DFT results

## low-density amorphous structure of InGaZnO4 at 5.53 grams per cubic centimetre, nearest metal to an H on metal at an O vacancy holding two H (charge 0)
HSE06 ΔSCF on r²SCAN geometries results
remark: not checked against measurements; a learned potential made the glass; some sites include a lasting rearrangement of the glass
Zn 2p BE shift vs. the defect-free film's Zn mean (highest of 4 sites occupied by Zn): 0.46 eV
1-sigma scatter of the Zn 2p core-electron binding energy shift (ΔCEBE) across 4 sites where the atom concerned is zinc: 0.24 eV